Simulation summary

formula  system  method  a_iso(¹⁷O) [MHz]  anisotropic part b of the ¹⁷O hyperfine interaction (A∥ = a_iso + 2b) [MHz]  e²qQ/h for ¹⁷O [MHz]  asymmetry of the EFG tensor  spin density integrated over the atom's Voronoi cell [electrons]  PAW-sphere s spin population of the atom [electrons]
alpha-quartz silica  oxygen self-interstitial (O_i), charge +1, spin 1/2, about C1 symmetry, nucleus: O with 1 O at 1.31 Å and 1 Si at 1.77 Å, part of the defect, 1.31 Å from the atom with the most spin  HSE06  -44.8  -85.9  -13.5  0.83  0.472  0.008